DFT results

Q: What does r2SCAN+D4 give for claudetite II (As2O3) [P21/c]?
A: The magnetic moment per atom is 0.0 μB per atom.

Task: estimate the r2SCAN result for cubic Sr2NiH4 [P213, #198].
Answer: magnetic moment per atom 0.0 μB per atom

Task: estimate the PBE result for rhombohedral Zr2Fe3Si [R-3m, #166].
Answer: magnetic moment per atom 0.7 μB per atom

Task: estimate the r2SCAN result for A15 V3Au [Pm-3n].
Answer: magnetic moment per atom 0.0 μB per atom

Q: What does r2SCAN+rVV10 give for tetragonal SnF4 [I41/a, #88]?
A: The magnetic moment per atom is 0.0 μB per atom.

Q: What does r2SCANh give for Ac2FeCrO6 [R-3]?
A: The magnetic moment per atom is 0.2 μB per atom.

Task: estimate the r2SCAN+rVV10 result for tetragonal KMnF3 [I4/mcm, #140].
Answer: magnetic moment per atom 0.0 μB per atom

Task: estimate the r2SCAN+rVV10 result for KGe2Te2 [P-3m1].
Answer: magnetic moment per atom 0.0 μB per atom

Task: estimate the r2SCAN result for Ni2Ga3Sb [R-3m].
Answer: magnetic moment per atom 0.0 μB per atom

Q: What does PBE give for tetragonal SrAuSi3 [I4mm, #107]?
A: The magnetic moment per atom is 0.0 μB per atom.

Task: estimate the r2SCAN+rVV10 result for tetragonal CaFeB [P4/nmm, #129] (remark: the magnetic order is undecided).
Answer: magnetic moment per atom 0.3 μB per atom

Q: What does r2SCAN give for Th4Ir5Pd3 [Pmmm]?
A: The magnetic moment per atom is 0.0 μB per atom.

Q: What does r2SCAN+U give for CsCoO3 [P63/mmc] (remark: the magnetic order is undecided)?
A: The magnetic moment per atom is 0.4 μB per atom.

Task: estimate the r2SCAN result for La2YGe6 [Cmmm].
Answer: magnetic moment per atom 0.0 μB per atom

Task: estimate the r2SCAN result for monoclinic LiCaAgC4 [Cm, #8].
Answer: magnetic moment per atom 0.0 μB per atom

Task: estimate the r2SCAN+rVV10 result for orthorhombic Li3AgI4 [Pmn21, #31].
Answer: magnetic moment per atom 0.0 μB per atom

Q: What does r2SCAN+U give for monoclinic CdCo4VO8 [Cm, #8] (remark: the magnetic order is undecided)?
A: The magnetic moment per atom is 0.1 μB per atom.

Q: What does r2SCAN give for orthorhombic Cs2CdGeI6 [Amm2, #38]?
A: The magnetic moment per atom is 0.0 μB per atom.

Task: estimate the r2SCAN result for vaterite LuBO3 [C2/c].
Answer: magnetic moment per atom 0.0 μB per atom

Q: What does r2SCAN+rVV10 give for Cr4C2SCl2 [P63/mmc]?
A: The magnetic moment per atom is 0.0 μB per atom.

Task: estimate the r2SCAN+rVV10 result for tetragonal RbBr3 [P4/mmm, #123].
Answer: magnetic moment per atom 0.0 μB per atom

Task: estimate the PBE result for orthorhombic K2SnBi2 [Ibam, #72].
Answer: magnetic moment per atom 0.0 μB per atom

Task: estimate the r2SCAN result for rhombohedral Ir3Ga2S2 [R-3m, #166].
Answer: magnetic moment per atom 0.0 μB per atom

Q: What does r2SCAN+rVV10 give for trigonal Mg2CdSb2 [P3m1, #156]?
A: The magnetic moment per atom is 0.0 μB per atom.

Task: estimate the r2SCAN+rVV10 result for rhombohedral Cs3Cu2Br2Cl3 [R32, #155].
Answer: magnetic moment per atom 0.0 μB per atom

Task: estimate the r2SCAN+rVV10 result for rhombohedral TmAgTe2 [R3m, #160] (remark: 4f moments left out).
Answer: magnetic moment per atom 0.0 μB per atom

Q: What does r2SCAN give for cubic YThMn4 [F-43m, #216]?
A: The magnetic moment per atom is 0.0 μB per atom.

Q: What does r2SCAN give for MgAlTa2N5 [Cm]?
A: The magnetic moment per atom is 0.0 μB per atom.

Q: What does r2SCAN give for Ba4OTe3 [P4/nmm]?
A: The magnetic moment per atom is 0.0 μB per atom.

Task: estimate the r2SCAN+rVV10 result for monoclinic Na3GdH6 [P21/c, #14] (remark: the magnetic order is undecided).
Answer: magnetic moment per atom 0.7 μB per atom

Q: What does r2SCAN give for Sr4Fe4O11 [I4/mmm]?
A: The magnetic moment per atom is 0.0 μB per atom.

Task: estimate the r2SCAN+rVV10 result for orthorhombic TlAs [P212121, #19].
Answer: magnetic moment per atom 0.0 μB per atom